At the r2SCAN meta-GGA level, P substituting for S in Ag3VSSe3 (R3m) (1 in 4) (remark: doubtful) shows a substitution energy of 1.46 eV.
According to HSE06 hybrid DFT, W substituting for Ca in CaCd2 (P63/mmc) (1 in 12) has a substitution energy of 5.73 eV.